DFT results

Compound  Symmetry  Functional  Volume [Å³ per atom]
Mg3GeC2N6  C2/m, #12  HSE06  11.8